DFT results

La$_6$TiNbBi$_{10}$ in P-31m / PET-OMat-S (machine-learned potential) / volume per atom 30.2 Å³ per atom
Ag$_2$Zn$_3$Al$_2$ in C2/m, neutral missing zinc atom (next to 4 Ag, 3 Al and 5 Zn), 28-atom cell, chemical potentials of the pure elements / PBEsol / E$_{form}$ 0.53 eV
IrSbAs, (001) surface slab, ~9 Å thick, indexed on the ordered crystal's axes, outermost As replaced by Bi / r2SCAN / electronic density of states near the Fermi level (within about 0.2 eV) 0.432 states/eV per atom
Sr$_2$CdAs$_2$ in Cmc2$_1$, (100) surface, thickness t = 4.4 Å / r2SCAN+D3(BJ)-ATM / ionization potential 3.20 eV
TaVCr$_4$Mo$_2$ in P-4m2 / optPBE-vdW / electronic density of states near the Fermi level (within about 0.4 eV) 0.655 states/eV per atom
Mn$_2$ZrGe$_2$ in I4/mmm, (100) surface, thickness t = 5.6 Å / HSE06 (remark: doubtful) / electronic density of states near the Fermi level (within about 0.2 eV) 0.423 states/eV per atom
MgNi$_2$Te$_3$ in P6$_3$22 / WC / electronic density of states near the Fermi level (within about 0.4 eV) 0.617 states/eV per atom / G$_{Hill}$ 27.18 GPa / Hill-averaged Young's modulus 73.55 GPa / Γ-point frequency of the computational cell's topmost phonon branch 292.0 cm^-1 / ν (Hill average) 0.353 / polycrystalline longitudinal sound velocity 4.117 km/s
CaInN in P4/nmm, neutral missing calcium atom, 24-atom supercell / HISS / electronic density of states near the Fermi level (within about 0.4 eV) 0.118 states/eV per atom
Ni$_2$Ge in P6$_3$/mmc, nickel-site gold (14-fold site), on 1 of 24 sublattice sites / PBEsol / electronic density of states near the Fermi level (within about 0.4 eV) 0.565 states/eV per atom
GeNO$_2$ in Pm, germanium-site arsenic (site 2 of 2), on 1 of 8 sublattice sites / HISS / computed maximum bandgap in the neighbourhood of the Fermi energy 2.901 eV / computed electronic gap between occupied and empty levels 2.229 eV / total magnetic moment per cell 1 μB / maximum atom-resolved spin moment 0.211 μB
TaFe2Al in P4/mmm / LDA / computed electronic gap between occupied and empty levels 0.000 eV
Mg3Y2Co2 in Cmmm, (100) surface, 7.4 Å film / HSE06 (remark: doubtful: it includes the strain energy of another functional's geometry) / γ$_{surf}$ 1.18 J/m²